Computed values

compound & space group & system & method & closest B-Si contact [Å] & closest B-Rh contact [Å] & d(B–V_Rh) with the vacancy at the nearest ideal Rh site [Å] \\
\hline
RhSi (rhodium silicide) & Pnma & B at a vacancy trap on the Rh sublattice, B with 3 Si and 2 Rh neighbors & r²SCAN & 2.06 & 2.11 & 1.42 \\